Compound  Symmetry  Method  Computed band gap [eV]  observed
orthorhombic LaLuO₃  -  DFT-HSE06  6.3  optical gap 5.6 eV (perovskite)
AgHg₂InSe₄  Cm  r²SCAN+rVV10  0.0  -
NaCuO  I4/mmm  r²SCAN+U+rVV10  2.0  -
BaAu₂SiS₄  I222  DFT-HSE06  1.9  -